DFT results

Compound, Symmetry, System, Functional, Remark, Energy of formation [eV]
HfZrTi2O8, Pmm2, "neutral Zr interstitial, 24-atom cell, from the pure elements", GGA-PBE, -, 1.7
ordered KBr0.75Cl0.25, Im-3m, "neutral missing K atom (V_K), 32-atom cell, chemical potentials of the pure elements", r²SCAN, doubtful: it includes the strain energy of another functional's geometry, 4.6
HfZrO4, P-421m, "neutral Zr vacancy, 24-atom cell, from the pure elements", GGA-PBEsol, -, 16.9
Cd3BeS2Se2, Cmm2, "neutral F in an interstitial position (F_i), 32-atom cell, chemical potentials of the pure elements", GGA-PBEsol, -, -1.8
ordered In0.2Al0.8Sb, P1, "neutral missing Sb atom (V_Sb) (site 3 of 5), 30-atom cell, chemical potentials of the pure elements", GGA-PBEsol, doubtful, 2.8
beta-Ta2N, -, "neutral missing N atom (V_N) (site 2 of 2), supercell of 27 atoms, under tantalum-rich conditions", MACE-MPA-0 (machine-learned potential), -, 0.5
ordered Hf0.75Ti0.25N, Pm-3m, "neutral missing Ti atom (V_Ti), 32-atom cell, chemical potentials of the pure elements", SCAN, doubtful, 1.7
ordered GaSb0.25As0.75, P-43m, "neutral missing Sb atom (V_Sb), 32-atom cell, chemical potentials of the pure elements", PET-OMat-S (machine-learned potential), -, 2.4
TiRuO4, P-421m, "neutral missing O atom (V_O) (next to 2 Ru and 1 Ti), 24-atom cell, chemical potentials of the pure elements", GGA-PBE, -, 3.6
Be2TaVB2, P-6m2, "neutral B vacancy, 24-atom cell, from the pure elements", GGA-PBEsol, -, 3.1
ScTaB4, Pmmm, "neutral missing Ta atom (V_Ta), 24-atom cell, chemical potentials of the pure elements", PET-MAD-S 1.6 (machine-learned potential), -, 3.4
CuAl2-type CrSb2, -, "neutral Sb-on-Cr antisite (Sb_Cr), supercell of 24 atoms, under chromium-rich conditions", GGA-PBEsol, -, 1.7
CSi7, P1, "neutral C-on-Si antisite (C_Si) (site 7 of 7), biaxial strain: -0.75%, strain plane: (001) in the ordered crystal's basis, cell size: 32 atoms, C-rich chemical potentials", PET-OMat-S (machine-learned potential), -, 1.4
BiSb5Se3Te6, Cm, "neutral missing Te atom (V_Te) (site 5 of 6), 45-atom cell, chemical potentials of the pure elements", PBE+D3(BJ), -, 1.7
ordered Ti0.75Zr0.25O2, Pmm2, "neutral missing Zr atom (V_Zr), 48-atom cell, chemical potentials of the pure elements", MACE-MPA-0+D3(BJ) (machine-learned potential), -, 13.2
Cs2AgInBr3Cl3, Fmm2, "neutral missing Cl atom (V_Cl) (4-fold site), 30-atom cell, chemical potentials of the pure elements", GGA-PBEsol, -, 2.0
InAl2P2As, P3m1, "neutral missing Al atom (V_Al) (next to 1 As and 3 P), 24-atom cell, chemical potentials of the pure elements", SevenNet-0+D3(BJ) (machine-learned potential), -, 3.1
zinc-blende AlAs, F-43m, "neutral Al vacancy, 54-atom cell, As-rich", GGA-PBE, doubtful, 2.9
TiAlO3, R3c, "neutral missing O atom (V_O), 40-atom cell, chemical potentials of the pure elements", MACE-MPA-0 (machine-learned potential), -, 5.8
Mg2SnS3, Immm, "neutral missing S atom (V_S) (site 2 of 2), 30-atom cell, chemical potentials of the pure elements", GGA-PBEsol, -, 3.0
HfW2Ti5C8, C2/m, "neutral Ti vacancy (site 3 of 3), 32-atom cell, from the pure elements", PET-OMat-S (machine-learned potential), -, 7.5
ordered Ge0.5Si0.5C, P63mc, "neutral missing C atom (V_C) (next to 3 Ge and 1 Si), 32-atom cell, chemical potentials of the pure elements", MACE-MPA-0 (machine-learned potential), -, 1.9
HfNbCN, R3m, "neutral missing Nb atom (V_Nb), 28-atom cell, chemical potentials of the pure elements", PW91, doubtful: it includes the strain energy of another functional's geometry, 3.0
Ca2CuO2Br2, -, "neutral Ca vacancy in a sheet, 28-atom cell, from the pure elements", PBE+D4, doubtful: it includes the strain energy of another functional's geometry, 5.9